Computed values

We ran PBE+D3 on a sheet of Bi2S3 and found that its ionization potential is 6.34 eV.
We ran PW91 on orthorhombic LiScHf$_{2}$O$_{6}$ (space group Pmm2) and found that its formation energy is -3.20 eV per atom.
We ran GGA-PBE on tetragonal PbTi$_{2}$HfS$_{6}$ (space group P4/mmm) and found that its volume is 20.2 Å³ per atom.
We ran LDA on orthorhombic Rb$_{2}$TaNbO$_{6}$ (space group Pmm2) (remark: doubtful: it includes the strain energy of another functional's geometry) and found that its formation energy is -2.96 eV per atom.
When monoclinic W$_{4}$S$_{5}$Te$_{3}$ (space group Pm) is calculated with SevenNet-0+D3(BJ) (machine-learned potential), the formation energy is -0.65 eV per atom.
We ran GGA-PBE on triclinic CoAu$_{4}$ (space group P-1) and found that its density of states within about 0.4 eV of the Fermi level is 0.772 states/eV per atom and its largest spin moment on one atom is 1.836 μB.
When cubic TiW (space group Pm-3m) (+1% biaxial strain in (001), no Poisson relaxation) is calculated with GGA-PBE (remark: without LO-TO splitting), the highest zone-center phonon frequency is 232 cm⁻¹.
When Cd6S5Se (space group P3m1) is calculated with PET-MAD-S 1.6 (machine-learned potential), the volume is 25.9 Å³ per atom.
When cubic Co (space group Fm-3m) is calculated with r²SCAN, the bulk modulus is 216 GPa. Experiment gives it a bulk modulus of 187 GPa (fcc).
We ran LAK on tetragonal HfTiN$_{2}$ (space group P4/mmm) (+1.5% (001) biaxial strain) and found that its computed band gap is 0.00 eV.
When SrPbRu2O6 (space group Pmma) (Pmma order with 33% unlike pairs) is calculated with HSE06, the largest spin moment on one atom is 1.168 μB.
We ran GGA-PBEsol on tetragonal Ge$_{5}$SiN$_{8}$ (space group I-4) and found that its lattice constant a is 6.798 Å, its lattice constant c is 6.741 Å, its density is 5.365 g/cm³, its mean distance to the nearest neighbour is 1.815 Å, its shortest distance from Si to its first shell of neighbours is 1.761 Å and its longest distance from Si to its first shell of neighbours is 1.761 Å.